First-principles data

bare Ru(0001) vs. a-SiO₂ (4.1 OH/nm²), initial uptake of tricarbonyl(1,3-cyclohexadiene)ruthenium after the inhibitor bis(dimethylamino)dimethylsilane (100 Pa; a layer with a one-molecule gap in each cell wherever it stays), precursor at 10 Pa
functional: transition-state theory on rev-vdW-DF2//r2SCAN+rVV10 (no better than guessing on published processes)
remark: this method missed its lab check on sticking probabilities; first steps on ideal surfaces, not a film's selectivity; one patch of a glass that a learned potential made; the slab has a lower form; this approach missed its lab check on selectivity; uptake on Ru(0001) may be too high; uptake on SiO2 may be too high
log10 of the Ru(0001)/SiO₂ uptake rate ratio at 250 °C: 14.5